At the DFT (r2SCAN) level, a Zn atom (bonded to 4 O; to 5 O without the defect; 2.36 Å from the defect) at an O vacancy holding one H (charge +1; as H on metal; the missing O was bonded to 3 In and 1 Zn; nearest metals In at 2.1 Å, Zn at 2.4 Å, In at 2.6 Å, In at 2.7 Å and In at 3.0 Å) in a-In-Zn-O (cation ratio In:Zn = 2:1) (remark: not checked against measurements; a learned potential made the glass; includes a lasting rearrangement of the glass; without the cell's charged background, about 0.2 eV higher per unit of positive charge; with the core hole its sign may differ) shows an initial-state Zn 1s binding-energy shift (relative to its element's mean in the defect-free film) of 0.45 eV and an initial-state Zn 1s binding-energy shift (relative to the same atom without the defect) of 0.51 eV.

At the PBEsol ΔSCF on r²SCAN+rVV10 geometries level, a surface N atom (bonded to 2 H and Al, and to Ti of the adsorbate; 0.1 Å above the adsorbate-free surface's top heavy atom; one of 2 alike) beside intact adsorbed TiCl4 on AlN(10$\bar{1}$0) with one NH$_{2}$ adsorbed at each top-layer Al site and one H at each top-layer N site (surface coverage 1.08 nm⁻²) (remark: its lab check passed, but had no case like this) shows a core-level N 1s binding energy (from the vacuum level of the adsorbate-free surface, calibrated to one measured line) of 402.45 eV and a core-level N 1s binding-energy shift (relative to the substrate's own line) of 1.51 eV.

At the PBEsol on r²SCAN geometries level, Ag diffusing by the vacancy mechanism in cubic zirconium carbide (No. 225) (on the Zr sublattice, in a pair with one Zr vacancy) (remark: not checked against measurements; a lower resting form isn't counted) shows a solute-vacancy binding energy (positive if they attract) of 3.48 eV.

At the hybrid DFT (HSE06) level, one F atom replacing one O atom in amorphous In-Zn oxide (In:Zn atomic ratio 1:3) (remark: a learned potential made the glass; not checked against measurements; a lower hop is often missed; one hop doesn't show how mobile it is) shows a standard deviation over sites of the lowest single-hop barrier (charge +1, F moves to another place) of 0.50 eV.

At the rev-vdW-DF2 level, a single Sb adatom on bare Ti-terminated TiN(111) (remark: the same calculation in r2SCAN+rVV10 missed its lab check on barriers; the search for paths was incomplete; the program warned about an electronic state) shows a hopping diffusion barrier in the easiest direction of 0.087 eV.

According to rev-vdW-DF2, the band of the symmetric Si-Cl stretch of Cl bonded to Si (mixed with the Si-Cl stretch of Cl bonded to Hf and Si; one mode per cell) at the reacting site after the step SiCl4 → SiCl3* + Cl* on adsorbate-free ($\bar{1}$11) face of monoclinic-phase HfO$_{2}$ (1.3 nm² supercell) (remark: the product may have lower forms) has a mean length of the stretching bonds of 2.038 Å.

At the LAK on r²SCAN geometries level, an O atom (bonded to 2 Ga and 1 Zn; 2.73 Å from the defect) at an O vacancy holding two H (charge 0; as two H on metals; the missing O was bonded to 3 Ga; nearest metals Ga at 2.1 Å, Ga at 2.3 Å, Ga at 2.9 Å, Zn at 3.0 Å and Ga at 3.2 Å) in amorphous mixed oxide of indium, gallium and zinc in the atomic proportions 1:4:1 (remark: such values missed their lab check; a learned potential made the glass; includes a lasting rearrangement of the glass) shows a quadrupole coupling C_Q of ¹⁷O of 3.79 MHz.

At the LAK on r²SCAN geometries level, a Zn atom (bonded to 5 O; 3.67 Å from the defect) at an O vacancy with one H 2.8 Å away (charge -1; as H on metal; the missing O was bonded to 2 Ga and 1 Zn; the metals nearest to the vacant site are Ga at 1.5 Å, Zn at 1.9 Å, Ga at 2.1 Å, Zn at 3.3 Å and Ga at 3.4 Å) in amorphous Ga-Zn oxide (Ga:Zn = 1:1) (remark: such values missed their lab check; a learned potential made the glass; metals trap two of the electrons) shows a quadrupole coupling C_Q of ⁶⁷Zn of 35.5 MHz.

According to DFT (r2SCAN), an O atom (bonded to 2 In and 2 Ga; 3.97 Å from the defect) at interstitial H (charge -1; as a hydroxyl; nearest metals In at 2.5 Å, In at 2.6 Å, Ga at 2.6 Å, In at 2.6 Å and In at 2.8 Å) in amorphous In-Ga-Zn oxide (In:Ga:Zn = 3:2:1) (remark: such values missed their lab check; a learned potential made the glass; it may ionize in a larger cell; metals trap two of the electrons, and in HSE06 such forms are almost never as stable as charge +1) has a quadrupole coupling C_Q of ¹⁷O of 2.24 MHz and a field-gradient asymmetry η of 0.66.

At the harmonic transition-state theory on optB88-vdW//rev-vdW-DF2 level, the reaction AlH(CH3)2* → Al(CH3)2* + H* on Al/Ir-terminated IrAl(110) precovered with 3.9 Al per nm² (1.02 nm² cell) (remark: the same calculation in rev-vdW-DF2 missed its lab check on clean surfaces' barriers; it may split as it lands; no saddle was found on the path) shows a log10 of the forward rate constant in s⁻¹ (200 °C) of 11.1, a log10 of the forward rate constant in s⁻¹ (300 °C) of 11.7 and a log10 of the forward rate constant in s⁻¹ (400 °C) of 12.2.

According to DFT (PBEsol), the band of the Si-O stretch of OH bonded to Si (mixed with the motion of the slab's own bonds; one mode per cell) at the reacting site before the step O-HfCl3* + H2Se → O-HfCl2(SeH)* + HCl (earlier: HfCl4 binds at O-H and loses Cl as HCl) on OH-terminated α-cristobalite SiO$_{2}$(101) with 4.9 single Si-OH groups per nm² (1.6 nm² supercell) (remark: such values missed their lab check in r2SCAN+rVV10) has a harmonic wavenumber of 953 cm-1.

At the binary-encounter-Bethe (BEB) theory on G0W0 levels//ωB97X-D3(BJ) level, gaseous GaF(NH2) (name: amidofluorogallium) (remark: not checked against measurements) shows an electron energy at the peak of the ionization cross section of 90 eV.

At the hybrid DFT (HSE06) level, As on N's site next to Cd on Ga's site in wurtzite GaN (P63mc) (charge 0, spin 1/2, about Cs symmetry, nucleus: As with 3 Ga at 2.27 to 2.28 Å and 1 Cd at 2.47 Å, part of the defect and with the most spin) (remark: the isotropic part lacks core polarization; in a test radical the isotropic part was over 25% off the all-electron value) shows a principal ⁷⁵As hyperfine value (smallest in size) of -159 MHz, a principal ⁷⁵As hyperfine value (middle in size) of -160 MHz and a principal ⁷⁵As hyperfine value (largest in size) of 428 MHz.

At the HSE06 on r²SCAN geometries level, an O atom (bonded to 2 In and 1 Ga; 3.16 Å from the defect) at interstitial H (charge -1; as H on metal; nearest metals Ga at 1.6 Å, In at 2.4 Å, In at 3.1 Å, In at 3.3 Å and Ga at 3.6 Å) in a-In-Ga-O (cation ratio In:Ga = 3:1) (remark: such values missed their lab check; a learned potential made the glass; usually not the lowest form at this charge; includes a lasting rearrangement of the glass) shows a quadrupole coupling C_Q of ¹⁷O of 6.19 MHz.

At the binary-encounter-Bethe (BEB) theory on G0W0 levels//ωB97X-D3(BJ) level, gaseous AsH(NH2) (name: amidohydridoarsenic) (remark: not checked against measurements) shows a total electron-impact ionization cross section at 8 eV of 0.0520 Å², a total electron-impact ionization cross section at 10 eV of 0.366 Å², a total electron-impact ionization cross section at 12 eV of 0.919 Å², a total electron-impact ionization cross section at 15 eV of 2.03 Å², a total electron-impact ionization cross section at 20 eV of 3.70 Å² and a total electron-impact ionization cross section at 30 eV of 5.93 Å².

At the r²SCAN+rVV10 level, the reaction La-O + NH3 → La-NH2 + H-O of one molecule with one La-O bond in amorphous phase of La$_{2}$O$_{3}$ (for one 2.55 Å bond chosen for a low-energy transition state, attacked La bonded to 6 O, leaving O bonded to 4 La at 89°, 94° and 122° to that bond) (remark: barely checked against measurements; a learned potential made the glass; other bonds change too; probably about 0.2 eV too low, to judge by coupled cluster on molecules; the search is unsure in glasses with a metal; next to no barrier is left with zero-point energy; the attacked bond doesn't fully break) shows an activation barrier (from the molecule's lowest state beside the bond) of 0.09 eV.